Calculations on Br2Cs2I4Pu [C2/m] with r2SCAN+rVV10 yield an effective mass of electrons along the crystallographic c axis of 5.6 m₀.

Calculations on CoV5(PO4)6 [P1] with r2SCAN+U yield an effective mass of electrons at an angle of 15° to the crystallographic b axis of 36 m₀.